According to r2SCAN, tetragonal Ti<sub>5</sub>TaIr<sub>2</sub> (P-4m2, tetragonal) has a N(E<sub>F</sub>) of 0.86 per eV per atom. According to r²SCAN+rVV10, monoclinic Y<sub>6</sub>BiSb<sub>2</sub>As<sub>3</sub> (C2/m, monoclinic) has a ρλ product along the least favorable axis of 73.3 ×10⁻¹⁶ Ω m². According to r2SCAN, ScPtGaSi (Amm2) has an average interband dielectric loss factor ε″ over the 800–2500 nm band of 26. According to r2SCAN, Cs2KMg2H7 (I4/mmm) has a volume per atom of 17 Å3/atom. At the r²SCAN+rVV10 level, orthorhombic Ca<sub>11</sub>SnSb<sub>9</sub> (Iba2, orthorhombic) shows a d<sub>NN</sub>(Sb–Sb) of 2.84 angstrom, a nearest-neighbour Sn–Sb distance of 2.91 angstrom and a nearest-neighbour Ca–Sb distance of 3.03 angstrom. According to r2SCAN, tetragonal MoCr<sub>2</sub>PtN (P4/mmm, tetragonal) has an absolute value of the nuclear quadrupole coupling constant of chromium of 12.8 MHz, a max. NQR freq. (Cr) of 6.62 MHz, a V<sub>zz</sub> at the N nucleus of -1.01 ×10²¹ V/m², an EFG asymmetry parameter η at the N site of 0.00, an absolute value of the nuclear quadrupole coupling constant of nitrogen of 0.499 MHz and a max. NQR freq. (N) of 0.374 MHz. According to r2SCAN, tetragonal SrIrAl<sub>6</sub> (P4/mmm, tetragonal) has a nearest-neighbour Ir–Al distance of 2.54 angstrom, a d<sub>NN</sub>(Al–Al) of 2.58 angstrom and a nearest-neighbour Sr–Al distance of 3.30 angstrom. According to r²SCAN + SOC, triclinic C<sub>17</sub>H<sub>14</sub>O<sub>3</sub>S (P-1, triclinic) has a valence-band spin splitting Δ<sub>v</sub> of 0.00 meV, a valence-band spin-splitting coefficient α of 0.00 eV Å, a conduction-band spin splitting of 0.00 meV and a spin-splitting coefficient α for conduction electrons of 0.00 eV Å. According to r2SCAN, orthorhombic Co<sub>2</sub>CuSnGe (Pmma, orthorhombic) has a Co 3d PDOS at E<sub>F</sub> (states/eV/Co atom) of 0.72, a Cu 3d PDOS at E<sub>F</sub> (states/eV/Cu atom) of 0.096, a Sn 5s PDOS at E<sub>F</sub> (states/eV/Sn atom) of 0.032, a Sn 5p PDOS at E<sub>F</sub> (states/eV/Sn atom) of 0.20, a Ge 4s PDOS at E<sub>F</sub> (states/eV/Ge atom) of 0.024 and a Ge 4p PDOS at E<sub>F</sub> (states/eV/Ge atom) of 0.30. According to r2SCAN, rhombohedral ScPuSe<sub>2</sub> (R-3m, rhombohedral) has an ε<sub>1</sub> at 633 nm of -5.4 and an Im(ε) at 633 nm of 8.2. According to r2SCAN, tetragonal Pd<sub>15</sub>AgBi<sub>4</sub> (P4/mmm, tetragonal) has a volume per atom of 17 Å3/atom. According to r2SCAN, orthorhombic La<sub>3</sub>AmO<sub>7</sub> (Cmcm, orthorhombic) has a volume per atom of 16 Å3/atom. According to r2SCAN, Y2RuAg (P4/mmm) has a plasma frequency ω<sub>p</sub> of 5.20 eV, a root mean square (RMS) electron velocity on the Fermi surface of 6.57 ×10⁵ m/s, a ρ<sub>0λ</sub> product of 12.1 ×10⁻¹⁶ Ω m², an ω<sub>p</sub>,min of 5.13 eV, a highest plasma frequency ω<sub>p</sub> in any direction of 5.24 eV and a product of bulk resistivity and mean free path (ρ<sub>0λ</sub>) along the optimal axis of 11.6 ×10⁻¹⁶ Ω m². At the HSE06 level, BiIrO4 (C2/c) shows a maximum absolute local magnetic moment on Ir (atomic-sphere integration) of 0.78 μ_B and a maximum absolute local magnetic moment on O (atomic-sphere integration) of 0.19 μ_B. At the r2SCAN level, cubic MgPd<sub>2</sub>Sn (Fm-3m, cubic) shows an elastic constant C<sub>11</sub> of 153 GPa, an elastic constant C<sub>12</sub> of 114 GPa and an elastic constant C<sub>44</sub> of 67.9 GPa. At the r2SCAN level, monoclinic Lu<sub>2</sub>Cr<sub>2</sub>C<sub>3</sub> (C2/m, monoclinic) shows a maximum sphere-projected spin moment of 0.73 μ_B. At the r2SCAN level, Sc3Zn3C (Fd-3m) shows a C<sub>abs</sub>/V of a small sphere in water (400–700 nm) of 18 μm²/μm³ and a C<sub>abs</sub>/V of a small sphere in water (700–1350 nm) of 5.3 μm²/μm³. According to r2SCAN, Hf2GaAl (Amm2) has an elastic constant C<sub>44</sub> of 84.9 GPa, an elastic constant C<sub>55</sub> of 76.1 GPa and an elastic constant C<sub>66</sub> of 139 GPa. According to r²SCAN+U, ZnV2O4 (I41/a) has an absolute value of the nuclear quadrupole coupling constant of vanadium of 9.02 MHz, a max. NQR freq. (V) of 1.92 MHz, a V<sub>zz</sub> at the O nucleus of 2.27 ×10²¹ V/m², an EFG asymmetry parameter η at the O site of 0.61, an absolute value of the nuclear quadrupole coupling constant of oxygen of 1.40 MHz and a max. NQR freq. (O) of 0.396 MHz. According to r2SCAN, orthorhombic V<sub>13</sub>Mn<sub>3</sub> (Amm2, orthorhombic) has a N(E<sub>F</sub>) of 0.93 per eV per atom. According to HSE06, Li6CoFe(CO3)2(PO4)2 (Pm) has a calculated minimum vertical gap between the valence and conduction bands of 3.41 eV. At the r2SCAN level, trigonal ZrGe<sub>2</sub>O<sub>6</sub> (P-31m, trigonal) shows an elastic constant C<sub>11</sub> of 425 GPa, an elastic constant C<sub>12</sub> of 171 GPa, an elastic constant C<sub>13</sub> of 157 GPa, an elastic constant C<sub>33</sub> of 328 GPa, an elastic constant C<sub>44</sub> of 149 GPa and an elastic constant C<sub>15</sub> of 38.3 GPa. At the r2SCAN level, orthorhombic Ca<sub>2</sub>Pd<sub>5</sub>Au<sub>4</sub> (Fmmm, orthorhombic) shows a Bader partial charge averaged over Ca sites of 1.51 e, a Bader partial charge averaged over Pd sites of -0.23 e and a Bader partial charge averaged over Au sites of -0.47 e. According to r²SCAN+rVV10, triclinic C<sub>12</sub>H<sub>15</sub>N<sub>5</sub>O<sub>8</sub> (P-1, triclinic) has an energy above the convex hull of 129 meV/atom, an energy of cohesion of 4.90 eV per atom and a density of 1.70 g/cm3. At the r2SCAN level, tetragonal LaAgGa<sub>5</sub> (P4/mmm, tetragonal) shows a number of electrons in occupied 4s states per Ga atom of 1.2, a normalized first moment of the occupied Ga 4s projected density of states about E<sub>F</sub> of -5.97 eV, a number of electrons in occupied 4p states per Ga atom of 1.9 and a normalized first moment of the occupied Ga 4p projected density of states about E<sub>F</sub> of -3.15 eV. According to r²SCAN+rVV10 shifted to the HSE06 gap, P<sub>4</sub>N<sub>4</sub>Cl<sub>8</sub> (K form) has a RI (long-wavelength limit) of 1.77, a high-frequency dielectric constant ε<sub>∞</sub> of 3.14, a n(589 nm) of 1.80, a static electronic birefringence of 0.045, an optical birefringence at 589 nm of 0.047 and a ν<sub>d</sub> of 45. Measurements on it find a refractive index of 1.675 (at 589 nm, along c, 298 K). According to r²SCAN+rVV10, trigonal KLiPbCl<sub>6</sub> (P312, trigonal) has a number of electrons in occupied 3p states per K atom of 6.0, a centre of gravity of the occupied K 3p states with respect to the top of the valence band of -10.83 eV, a number of electrons in occupied 6s states per Pb atom of 1.3, a centre of gravity of the occupied Pb 6s states with respect to the top of the valence band of -7.40 eV, a number of electrons in occupied 6p states per Pb atom of 1.6 and a number of electrons in occupied 3p states per Cl atom of 5.5. At the r2SCAN level, monoclinic gallium(III) sulfide (Cc, monoclinic) shows a density of states effective mass for electrons of 0.30 m_e, an effective density of states for electrons at T = 300 K of 4e+18 per cm³, an energy distance from the lowest conduction band to the next of 0.44 eV, a m<sub>h</sub> of 1.5 m_e, a hole DOS mass m<sub>dh</sub> of 3.1 m_e and a valence band effective density of states N<sub>v</sub> at 300 K of 1.4e+20 per cm³. According to r2SCAN, tetragonal PbHg<sub>2</sub>F<sub>8</sub> (I-42m, tetragonal) has a calculated lowest direct energy gap with spin–orbit effects of 1.09 eV. According to r2SCAN, Ra6ThO8 (Fm-3m) has an electron effective mass m* of 0.50 m_e. At the r2SCAN level, tetragonal SrCoZnGa<sub>2</sub> (P4/mmm, tetragonal) shows a G of 37.5 GPa, an elastic modulus of 96.1 GPa, a Poisson's ratio σ of 0.28, a density of 5.92 g/cm3, a bulk modulus of elasticity of 73.3 GPa and a universal anisotropy index A^U of 3.9. According to r2SCAN, rhombohedral La<sub>2</sub>Co<sub>3</sub>Sn (R-3m, rhombohedral) has a volume per atom of 20 Å3/atom.